Computed values

monoclinic In2Ca3Ge4 (space group No. 12) | r²SCAN | reflectance (450 nm): 55 % | reflectance (550 nm): 52 % | reflectance (633 nm): 55 % | reflectance (650 nm): 55 %
tetragonal Sn5Ga3F19 (space group No. 108) | r²SCAN shifted to the HSE06 gap | refractive index at long wavelengths: 1.69 | electronic permittivity: 2.84 | refractive index at 589 nm: 1.72 | birefringence at long wavelengths: 0.036 | birefringence at 589 nm: 0.040 | Abbe number: 32
triclinic C18H12N2O4Zn (space group No. 2) | r²SCAN+rVV10 | formation energy: -0.23 eV per atom
triclinic MgMn5TiP6O24 (space group No. 1) | r²SCAN+U | magnetisation: 0.13 T